DFT results

- α-Al2O3 (space group R-3c), Si on Al's site next to interstitial H, charge 0, C1 symmetry, local vibrational mode: the 2nd highest of 3, a bend or wag of H across its bond to Si: r2SCAN (remark: the structure may be metastable in r2SCAN) share of the mode's kinetic energy (on the defect's H) 0.85, share of the mode's kinetic energy (on an O 1.83 Å from the defect's Si) 0.06, share of the mode's kinetic energy (on the defect's Si) 0.03, angle of the motion from the c axis (for the defect's H) 63 degrees
- 4H-SiC, N interstitial, 4H polytype, charge +1, C1 but nearly Cs symmetry, local vibrational mode: the highest of 3, mainly a stretch of C-N: r2SCAN share of the mode's kinetic energy (on a C 1.32 Å from the defect's N) 0.50, share of the mode's kinetic energy (on the defect's N) 0.48, angle of the motion from the c axis (for the defect's N) 51 degrees